Calculated properties

Formula; Space group; Case; Functional; Remark; Result; experiment
O4 Ti1 V1; Pc; (001) biaxial strain, ε∥ = +2.25%, ε⊥ = 0; LDA; -; "D(E) averaged from about 0.4 eV below to about 0.4 eV above EF 0.355 states/eV per atom; near-EF spin polarization 75.93 %; largest single-site spin moment (m_max) 0.903 μB"; -
CuMnSb; I-4m2; +2% biaxial strain in the (100) plane, other dimensions held; PBE; doubtful: the average over energy may be far from the value at the Fermi level itself, and can even change the other way; D(E) averaged from about 0.4 eV below to about 0.4 eV above EF 0.360 states/eV per atom; -
La2 O9 Sn3 Sr1; P-3m1; at p = 2.5 GPa; PBEsol; -; D(E) averaged from about 0.4 eV below to about 0.4 eV above EF 0.452 states/eV per atom; -
iron(II,III) oxide; Fd-3m; (110) biaxial strain, ε∥ = +1.6%, ε⊥ = 0; PBEsol; not the ground state; "D(E) averaged from about 0.4 eV below to about 0.4 eV above EF 0.904 states/eV per atom; near-EF spin polarization -93.39 %; largest single-site spin moment (m_max) 3.393 μB; strain energy 6.993 meV atom⁻¹; direction-averaged in-plane stress σip (positive for tension) 7.514 GPa"; unstrained Fe3O4 (Fd-3m): ordered moment 3.82 μB (for Fe, A site, polarized neutron diffraction)
tetragonal Mo5Si3; I4/mcm; -0.5% biaxial strain in the (001) plane; PBE; -; "D(E) averaged from about 0.4 eV below to about 0.4 eV above EF 0.657 states/eV per atom; strain energy 1.234 meV atom⁻¹; direction-averaged in-plane stress σip (positive for tension) -2.532 GPa"; -
LiNbO3-type manganese metastannate; -; -; LDA; "not the ground state; doubtful"; "D(E) averaged from about 0.4 eV below to about 0.4 eV above EF 0.121 states/eV per atom; near-EF spin polarization 70.72 %"; -
Al3 As8 B5; Cm; biaxially strained by -1% in the (010) plane; r2SCAN+D4; -; D(E) averaged from about 0.4 eV below to about 0.4 eV above EF 0.053 states/eV per atom; -
Ag1 Al1 Au2; P-6m2; at p = 0.5 GPa; LDA; -; D(E) averaged from about 0.4 eV below to about 0.4 eV above EF 0.324 states/eV per atom; -